Computed values

Compound; Space group; Case; Method; Remark; Result
Bi8AuPd; C222, no. 21; -; PBE; -; density of states within about 0.4 eV of the Fermi level 0.548 states/eV per atom
Cu2In5Sn; P4mm; -; WC; -; density of states within about 0.4 eV of the Fermi level 0.382 states/eV per atom
HfZrTi2N4; P2/m; 2 + 2 superlattice; r2SCAN; -; density of states within about 0.4 eV of the Fermi level 0.379 states/eV per atom
PtPdGe2; Pmc2_1, no. 26; periodic 1/1 multilayer; optB88-vdW; -; density of states within about 0.4 eV of the Fermi level 0.311 states/eV per atom
Ni2SeS; R3m; 1 + 1 superlattice; r2SCAN; -; density of states within about 0.4 eV of the Fermi level 0.525 states/eV per atom
Zr3Hf3O2; P321, no. 150; periodic 1/1 multilayer; PBEsol; -; density of states within about 0.4 eV of the Fermi level 0.613 states/eV per atom
Si6GeCSn4; Pc; 2 + 2 superlattice; WC; -; density of states within about 0.4 eV of the Fermi level 0.257 states/eV per atom
Nb3Mg; Pm-3n, no. 223; -; PBEsol; doubtful: the average over energy may be far from the value at the Fermi level itself, and can even change the other way; density of states within about 0.4 eV of the Fermi level 1.375 states/eV per atom
MoTiSSe2Te; Pm, no. 6; periodic 2/2 multilayer; rev-vdW-DF2; -; density of states within about 0.4 eV of the Fermi level 0.399 states/eV per atom
AuAg; P4/mmm, no. 123; periodic 1/1 multilayer; PBEsol; doubtful: the k-mesh, or the interpolation on it, may be too coarse; density of states within about 0.4 eV of the Fermi level 0.266 states/eV per atom
PbSnMn3V3; P-6m2, no. 187; periodic 1/1 multilayer; PBEsol; -; "density of states within about 0.4 eV of the Fermi level 0.874 states/eV per atom; spin polarisation near the Fermi level 20.54 %; largest spin moment on one atom 1.286 μB"
SnMgAg2Y2; P3m1, no. 156; periodic 1/1 multilayer; LDA; -; density of states within about 0.4 eV of the Fermi level 0.698 states/eV per atom
AlCrMoC; P6_3mc, no. 186; -; PBEsol; -; density of states within about 0.4 eV of the Fermi level 0.735 states/eV per atom
NiPdCo; P3m1, no. 156; -; PBEsol; -; "density of states within about 0.4 eV of the Fermi level 1.203 states/eV per atom; spin polarisation near the Fermi level -65.45 %; largest spin moment on one atom 1.805 μB"
Ni2CrMnAs2; Pmm2, no. 25; periodic 1/1 multilayer; PBE; -; "density of states within about 0.4 eV of the Fermi level 0.687 states/eV per atom; spin polarisation near the Fermi level -14.91 %; largest spin moment on one atom 2.339 μB"
NiPt2Fe; Pmmm, no. 47; -; PBEsol; -; "density of states within about 0.4 eV of the Fermi level 1.103 states/eV per atom; spin polarisation near the Fermi level -23.49 %; largest spin moment on one atom 2.934 μB"